DFT-r2SCAN predicts that κ-Co3AlC in Pm-3m has a computed band gap of 0.00 eV.
DFT-r2SCAN gives monoclinic CuMg₅O₆ in C2/m, no. 12 a computed band gap of 1.03 eV.
HSE06+D3 predicts that monoclinic HfZrS₆ in Pm, no. 6 has a computed band gap of 1.86 eV.
DD-RSH-CAM with spin-orbit coupling gives monoclinic Li2SnO3 in C2/c a computed band gap of 6.83 eV.
DFT-HSE06 predicts that ZrNF in P21/c has a computed band gap of 3.29 eV.
r2SCAN+rVV10 gives CsSnSe3 in P-1 a computed band gap of 1.33 eV.
GW (G₀W₀@r2SCAN) predicts that monoclinic MgMo₂O₇ (magnesium dimolybdate) in P2₁/c, no. 14 (start: r²SCAN) has a computed band gap of 6.38 eV.
HSE06+D3 gives rhombohedral Li₂TiBr₆ in R3̄, no. 148 a computed band gap of 2.57 eV.
DD-r2SCANH with spin-orbit coupling predicts that Ag2CdSnSeS3 in Pc has a computed band gap of 1.61 eV.
DD-r2SCANH with spin-orbit coupling predicts that SrPb3O4 in P-62c has a computed band gap of 3.43 eV.
HSE06+D3 predicts that tetragonal Cd₂SbBr in I4̄2d, no. 122 has a computed band gap of 1.27 eV.
rev-vdW-DF2 predicts that SnGeO4 in Cmmm has a computed band gap of 0.83 eV.
DFT-HSE06 predicts that rhombohedral RbCd(NO₂)₃ in R3, no. 146 has a computed band gap of 4.13 eV.
HSEsol predicts that Mg8Cd7ZnSe8S8 in Cm has a computed band gap of 2.43 eV.
DFT-HSE06 predicts that KAlSb4 in Pnma has a computed band gap of 0.73 eV.
DFT-r2SCAN predicts that monoclinic Hg₆Cd₃₀O₃₅Cl in Pm, no. 6 (no spin) has a computed band gap of 0.00 eV.
DFT-PBEsol predicts that tetragonal LaAg₂Si₂ in I4/mmm, no. 139 has a computed band gap of 0.00 eV.
DFT-r2SCAN predicts that triclinic Co₈PdGe₈Te₇ in P1, no. 1 has a computed band gap of 0.15 eV.
DFT-HSE06 gives trigonal Rb₂HfF₆ (rubidium hexafluorohafnate) in P3̄m1, no. 164 a computed band gap of 9.54 eV.
DFT-r2SCAN predicts that tetragonal Cu₄TiS₄ in I4̄2m, no. 121 has a computed band gap of 1.60 eV.
DFT-HSE06 gives monoclinic KLiSi₂O₅ in P2₁, no. 4 a computed band gap of 6.64 eV.
DFT-HSE06 gives tetragonal Tl₂HgSnTe₄ in I4̄2m, no. 121 a computed band gap of 0.76 eV.
DFT-HSE06 gives tetragonal Ba₁₆Hf₃Ti₁₂GeO₄₈ in I4mm, no. 107 a computed band gap of 3.64 eV.
DFT-HSE06 predicts that orthorhombic Na₂CdS₂ in Ibam, no. 72 has a computed band gap of 2.75 eV.